First-principles data

[PBEsol] Si: the Si(001) surface with 3 O and 1 H added, structure 0edd34: energy difference ΔE with respect to the starting configuration = -7.72 eV